Task: estimate the r²SCAN with HSE06 band edges result for the point defect As(O) in zinc oxide (remark: further charges may be stable).
Answer: emission FWHM at 300 K for hole capture in charge state -1 0.44 eV

Task: estimate the r²SCAN with HSE06 band edges result for the point defect V(N) in ordered Ga0.75Al0.25N (P-43m).
Answer: emission bandwidth at 300 K for electron capture by a center of charge +2 0.55 eV

Q: What does HSE06 hybrid DFT give for the point defect Al(Sn) in rutile tin dioxide (P4_2/mnm)?
A: The emission bandwidth at 300 K for electron capture by a center of charge 0 is 0.72 eV.

Q: What does HSE06 hybrid DFT give for Mo on Si's site in Si2ON2 (Cmc21)?
A: The emission bandwidth at 300 K for electron capture by a center of charge +1 is 0.76 eV.